Computed values

| Formula | System | Functional | Remark | E − EV of amorphous InGaZnO4 for the vertical 0 → -1 transition [eV] | E_relax after vertical transition (0 → -1) [eV] | E − EV of amorphous InGaZnO4 for the vertical -1 → 0 transition [eV] | E_relax after vertical transition (-1 → 0) [eV] | 1D configuration coordinate offset ΔQ, charge states 0/-1 [amu^½ Å] |
|---|---|---|---|---|---|---|---|---|
| In_Si near the a-SiO2/a-InGaZnO4 interface | 5.5 Å from interface 1 in a-SiO2, coordinated by 4 O | HSE | one site in one model; this method missed its lab check | 2.93 | 2.00 | 0.09 | 0.84 | 7.3 |